Calculated properties

crystal & space group & theory & result \\
\hline
ScMgCo & #107 & DFT (r2SCAN) & ε$_{2}$^inter(0.5 eV) 27; ε$_{2}$^inter(0.75 eV) 37; ε$_{2}$^inter(1 eV) 29; ε$_{2}$^inter(1.25 eV) 25; ε$_{2}$^inter(1.5 eV) 19; ε$_{2}$^inter(2 eV) 19 \\
Cu2OSe & Cmcm & DFT (r2SCAN) & ε$_{2}$^inter(0.5 eV) 51; ε$_{2}$^inter(0.75 eV) 28; ε$_{2}$^inter(1 eV) 32; ε$_{2}$^inter(1.25 eV) 29; ε$_{2}$^inter(1.5 eV) 16; ε$_{2}$^inter(2 eV) 10 \\
YPd$_{14}$Bi & #123 & DFT (r2SCAN) & ε$_{2}$^inter(0.5 eV) 112; ε$_{2}$^inter(0.75 eV) 70; ε$_{2}$^inter(1 eV) 49; ε$_{2}$^inter(1.25 eV) 36; ε$_{2}$^inter(1.5 eV) 26; ε$_{2}$^inter(2 eV) 18 \\
ZrZn$_{4}$ & #225 & DFT (r2SCAN) & ε$_{2}$^inter(0.5 eV) 76; ε$_{2}$^inter(0.75 eV) 54; ε$_{2}$^inter(1 eV) 40; ε$_{2}$^inter(1.25 eV) 27; ε$_{2}$^inter(1.5 eV) 23; ε$_{2}$^inter(2 eV) 22 \\
TaWMo$_{2}$ & #71 & DFT (r2SCAN) & ε$_{2}$^inter(3 eV) 22; ε$_{2}$^inter(5 eV) 20 \\
Nb2IrGa3 & P63/mmc & DFT (r2SCAN) & ε$_{2}$^inter(0.5 eV) 77; ε$_{2}$^inter(0.75 eV) 48; ε$_{2}$^inter(1 eV) 36; ε$_{2}$^inter(1.25 eV) 31; ε$_{2}$^inter(1.5 eV) 28; ε$_{2}$^inter(2 eV) 22 \\
Zn$_{12}$Bi & #139 & DFT (r2SCAN) & ε$_{2}$^inter(3 eV) 8.5; ε$_{2}$^inter(5 eV) 1.8 \\
Ca$_{2}$Cu$_{4}$GaSn$_{3}$ & #115 & DFT (r2SCAN) & ε$_{2}$^inter(0.5 eV) 49; ε$_{2}$^inter(0.75 eV) 35; ε$_{2}$^inter(1 eV) 18; ε$_{2}$^inter(1.25 eV) 16; ε$_{2}$^inter(1.5 eV) 17; ε$_{2}$^inter(2 eV) 9.8 \\
W2Ga5 & P4/mbm & DFT (r2SCAN) & ε$_{2}$^inter(3 eV) 16; ε$_{2}$^inter(5 eV) 19 \\
Y$_{4}$Mg$_{3}$Cu$_{2}$ & #12 & DFT (r2SCAN) & ε$_{2}$^inter(3 eV) 10; ε$_{2}$^inter(5 eV) 3.9 \\
Y$_{2}$MoRu$_{5}$B$_{2}$ & #127 & DFT (r2SCAN) & ε$_{2}$^inter(3 eV) 23; ε$_{2}$^inter(5 eV) 11 \\
Zr6Cu16Al7 & Fm-3m & DFT (r2SCAN) & ε$_{2}$^inter(3 eV) 12; ε$_{2}$^inter(5 eV) 11 \\